Calculated properties

r²SCAN predicts that K$_{2}$Na$_{2}$P$_{4}$O$_{12}$·2H$_{2}$O (P$\bar{1}$) has a valence-band separation E$_{v1}$ − E$_{v2}$ of 0.00 eV.
r²SCAN predicts that GaSi$_{3}$C$_{3}$N (Pm) has a valence-band separation E$_{v1}$ − E$_{v2}$ of 0.05 eV.
r2SCAN+rVV10 predicts that RbHoGeS3 (P2_1/m, monoclinic) has a valence-band separation E$_{v1}$ − E$_{v2}$ of 0.70 eV.
r²SCAN predicts that Ga$_{2}$MgO$_{4}$ (R3m) has a valence-band separation E$_{v1}$ − E$_{v2}$ of 0.02 eV.
r2SCAN+rVV10 gives HfK$_{2}$TeSe$_{2}$ (Cmcm) a valence-band separation E$_{v1}$ − E$_{v2}$ of 0.40 eV.
r2SCAN+rVV10 gives C$_{6}$H$_{14}$Cl$_{2}$N$_{2}$O$_{2}$Pt (Pc) a valence-band separation E$_{v1}$ − E$_{v2}$ of 0.00 eV.
r2SCAN+rVV10 predicts that HgCsGeSe$_{3}$ (C2/m) has a valence-band separation E$_{v1}$ − E$_{v2}$ of 0.00 eV.
r2SCAN+rVV10 gives C$_{14}$H$_{10}$ClN$_{3}$O$_{4}$ (P$\bar{1}$) a valence-band separation E$_{v1}$ − E$_{v2}$ of 0.24 eV.
r²SCAN predicts that AcIO$_{5}$ (C2/c) has a valence-band separation E$_{v1}$ − E$_{v2}$ of 0.00 eV.
r2SCAN+rVV10 predicts that BaAu2GeSe3S (P1) has a valence-band separation E$_{v1}$ − E$_{v2}$ of 1.14 eV.
r2SCAN+rVV10 predicts that C$_{14}$H$_{10}$BrF$_{3}$O$_{4}$ (P$\bar{1}$) has a valence-band separation E$_{v1}$ − E$_{v2}$ of 0.08 eV.
r2SCAN+rVV10 gives hexagonal BaCl$_{2}$ a valence-band separation E$_{v1}$ − E$_{v2}$ of 0.00 eV.
r2SCAN+rVV10 gives Ca$_{2}$K$_{2}$CsCl$_{7}$ (I4/mmm) a valence-band separation E$_{v1}$ − E$_{v2}$ of 0.00 eV.
r²SCAN gives SrAsF5 (Pbcm) a valence-band separation E$_{v1}$ − E$_{v2}$ of 0.00 eV.
r2SCAN+rVV10 gives MoWTe$_{2}$Se$_{2}$ (P3m1) a valence-band separation E$_{v1}$ − E$_{v2}$ of 0.68 eV.
r2SCAN+rVV10 predicts that C$_{26}$H$_{22}$O$_{10}$ (P$\bar{1}$) has a valence-band separation E$_{v1}$ − E$_{v2}$ of 0.09 eV.